Simulation summary

| formula | space group | method | remark | result |
|---|---|---|---|---|
| CsNO3 | R32 | vdW-DF-cx | - | direction-averaged hole mass m$_h$ (harmonic mean) 3.810 m₀ |
| IrSnS | P21/c | DFT-r2SCAN | - | direction-averaged hole mass m$_h$ (harmonic mean) 0.394 m₀ |
| BaPbTe$_2$ | R-3m, #166 | DFT (LDA) | - | direction-averaged hole mass m$_h$ (harmonic mean) 0.310 m₀; polycrystalline shear modulus in the Voigt-Reuss-Hill approximation 21.16 GPa; VRH Young's modulus 54.18 GPa; elastic stiffness c11 66.95 GPa; elastic stiffness c12 19.77 GPa |
| ordered Mg$_{0.5}$Hg$_{0.5}$Se$_{0.75}$Te$_{0.25}$ | P3m1, #156 | DFT-r2SCAN | - | direction-averaged hole mass m$_h$ (harmonic mean) 0.160 m₀ |
| Al$_2$Ba$_3$MoO$_9$ | P-3m1, #164 | DFT-r2SCAN | doubtful: two programs disagree under PBEsol | direction-averaged hole mass m$_h$ (harmonic mean) 1.333 m₀ |
| GaAl2B2P5 | Imm2 | BEEF-vdW | - | direction-averaged hole mass m$_h$ (harmonic mean) 0.365 m₀ |
| ordered NaAuSe$_{1.5}$S$_{0.5}$ | Amm2, #38 | HLE17 | - | direction-averaged hole mass m$_h$ (harmonic mean) 1.060 m₀ |
| ordered InAs$_{0.8}$Sb$_{0.2}$ | R3m, #160 | MGGAC | - | direction-averaged hole mass m$_h$ (harmonic mean) 0.172 m₀ |